{"compound": "AlN(0001) surface with 3/4 of the topmost Al atoms terminated by NH2 and the remaining 1/4 by NH3", "system": "Al atom (bonded to 3 C, and to N of the surface) of intact adsorbed AlEt3, coverage 1.00 per nm²", "method": "PBEsol ΔSCF on r2SCAN+rVV10 geometries", "remark": "its lab check passed, but had no case like this; the slab has an unscreened polarization field; the slab's own field lowers the top's lines by roughly 0.55 eV against the substrate's", "ΔBE(Al 2p3/2) vs. the substrate peak [eV]": -1.22}
{"compound": "amorphous Al2O3 with 7.2 OH per nm²", "system": "surface Al atom (bonded to 5 O, and to S of the adsorbate; 2.0 Å below the adsorbate-free surface's top heavy atom) beside intact adsorbed HexSH, coverage 0.45 per nm²", "method": "PBEsol ΔSCF on r2SCAN+rVV10 geometries", "remark": "its lab check passed, but had no case like this; one small patch, and a learned potential made the glass; the surface is metastable, as it has a lower form", "ΔBE(Al 2p3/2) vs. the substrate peak [eV]": 0.53}
{"compound": "clean (111) surface of platinum", "system": "Al atom (in CH3Al; bonded to C, and to 3 Pt of the surface) of reacted AlMe3 (split into CH3Al (on Pt) and 2 × CH3 (on Pt)), coverage 0.94 per nm²", "method": "RPBE ΔSCF on r2SCAN+rVV10 geometries", "remark": "not checked against measurements; other products may be lower", "core-level Al 2p3/2 binding-energy shift (relative to Al bonded to 3 C in gaseous AlMe3, after adding the adsorbate-free surface's work function) [eV]": -1.31}
{"compound": "NiAl(110) (clean surface)", "system": "surface Al atom (bonded to 6 Ni and 4 Al, and to Cl and W of the adsorbate; 0.1 Å above the adsorbate-free surface's top heavy atom) beside intact adsorbed WCl6, coverage 1.08 per nm²", "method": "RPBE ΔSCF on r2SCAN+rVV10 geometries", "remark": "its lab check passed, but had no case like this; partly dissociated, with a bond stretched by over 18%; may be in another magnetic state; at best metastable, as a reacted form is lower", "ΔBE(Al 2p3/2) vs. the substrate peak [eV]": 0.37}
{"compound": "bare Ge(100), with buckled dimers (p(2×2))", "system": "Al atom (bonded to O and 2 C, and to Ge of the surface) of intact adsorbed AlMe2(OiPr), coverage 0.78 per nm²", "method": "PBEsol ΔSCF on r2SCAN+rVV10 geometries", "remark": "not checked against measurements", "Al 2p3/2 XPS chemical shift with respect to Al bound to O and 2 C in gas-phase dimethylaluminium isopropoxide [eV]": -1.87}
{"compound": "fluorinated w-ZnO(10-10), 11.9 F nm⁻²", "system": "Al atom (in AlCl2; bonded to 2 Cl, and to F and O of the surface) of reacted AlCl3 (split into AlCl2 (on F and O) and Cl (on Zn)), coverage 0.75 per nm²", "method": "HSE06 ΔSCF on r2SCAN+rVV10 geometries", "remark": "not checked against measurements; the surface is metastable, as it has a lower form; other products may be lower", "Al 2p3/2 core-level shift with respect to Al bound to 3 Cl atoms in gaseous AlCl3 [eV]": -1.29}
{"compound": "F-terminated amorphous SiO2 (4.1 F nm⁻²)", "system": "Al atom (bonded to 3 Cl, and to O of the surface) of intact adsorbed AlCl3, coverage 0.69 per nm²", "method": "PBEsol ΔSCF on r2SCAN+rVV10 geometries", "remark": "not checked against measurements; one small patch, and a learned potential made the glass; the surface is metastable, as it has a lower form", "Al 2p3/2 core-level shift with respect to Al bound to 3 Cl atoms in gaseous AlCl3 [eV]": -1.68}
{"compound": "NH2-, OH- and NH-terminated amorphous Si2N2O (1.7, 3.4 and 3.4 per nm², respectively)", "system": "Al atom (bonded to 3 C, and to O of the surface) of intact adsorbed AlMe3, coverage 0.85 per nm²", "method": "r2SCAN ΔSCF on r2SCAN+rVV10 geometries", "remark": "not checked against measurements; one small patch, and a learned potential made the glass; the surface is metastable, as it has a lower form", "Al 2p3/2 CLS (ref. Al bonded to 3 C in TMAl gas) [eV]": -2.15, "initial-state Al 2p3/2 chemical shift relative to Al bonded to 3 C in gaseous trimethylaluminum (AlMe3) [eV]": -1.01, "core-hole screening contribution to the Al 2p3/2 BE shift, referenced to Al bonded to 3 C in gaseous Al(CH3)3 [eV]": -1.14}
{"compound": "clean (111) surface of rhodium", "system": "Al atom (bonded to N, and to 3 Rh of the surface) of intact adsorbed AlH3(NMe3), coverage 1.01 per nm²", "method": "r2SCAN ΔSCF on r2SCAN+rVV10 geometries", "remark": "not checked against measurements; partly dissociated, with a bond stretched by over 18%", "core-level Al 2p3/2 binding-energy shift (relative to Al bonded to 3 H and N in gaseous AlH3(NMe3), after adding the adsorbate-free surface's work function) [eV]": -0.01, "initial-state part of the Al 2p3/2 shift (relative to Al bonded to 3 H and N in gaseous AlH3(NMe3), after adding the adsorbate-free surface's work function) [eV]": 2.98, "final-state (screening) part of the Al 2p3/2 shift (relative to Al bonded to 3 H and N in gaseous AlH3(NMe3), after adding the adsorbate-free surface's work function) [eV]": -2.99}
{"compound": "bare β-Ga2O3 (010) surface", "system": "Al atom (in C4H10Al; bonded to 2 C, and to 2 O of the surface) of reacted AlEt3 (split into C4H10Al (on Ga and O) and C2H5 (on Ga)), coverage 0.73 per nm²", "method": "PBEsol ΔSCF on r2SCAN+rVV10 geometries", "remark": "not checked against measurements; the surface is metastable, as it has a lower form; other products may be lower", "Al 2p3/2 core-level shift relative to Al bonded to 3 C in gas-phase AlEt3 [eV]": 0.87}
{"compound": "RuAl(110) (clean surface)", "system": "surface Al atom (bonded to 6 Ru and 3 Al, and to 2 C of the adsorbate; 0.2 Å below the adsorbate-free surface's top heavy atom) beside intact adsorbed RuCp2, coverage 1.00 per nm²", "method": "r2SCAN ΔSCF on r2SCAN+rVV10 geometries", "remark": "its lab check passed, but had no case like this; partly dissociated, with a bond stretched by over 18%; at best metastable, as a reacted form is lower", "ΔBE(Al 2p3/2) vs. the substrate peak [eV]": 0.39, "Al 2p3/2 XPS shift due to initial-state effects, measured from the substrate's own peak [eV]": 0.41, "Al 2p3/2 XPS shift due to final-state effects, measured from the substrate's own peak [eV]": -0.02}
{"compound": "(111) surface of TiN with a full oxygen overlayer where the next nitrogen layer would lie and hydrogen on every third oxygen atom", "system": "Al atom (in C2H6Al; bonded to 2 C, and to 2 O of the surface) of the adsorbed product of the step O-H* + AlMe3 → O-AlMe2* + CH4, coverage 1.08 per nm²", "method": "PBEsol ΔSCF on r2SCAN+rVV10 geometries", "remark": "not checked against measurements; an idealized termination; the product may have lower forms", "core-level Al 2p3/2 binding-energy shift (relative to Al bonded to 3 C in gaseous AlMe3, after adding the adsorbate-free surface's work function) [eV]": -2.25}
{"compound": "GaN(10-10) (clean surface)", "system": "Al atom (bonded to 3 Cl, and to 2 N and Ga of the surface) of intact adsorbed AlCl3, coverage 1.01 per nm²", "method": "PBEsol ΔSCF on r2SCAN+rVV10 geometries", "remark": "not checked against measurements; at best metastable, as a reacted form is lower", "Al 2p3/2 core-level shift with respect to Al bound to 3 Cl atoms in gaseous AlCl3 [eV]": -2.55}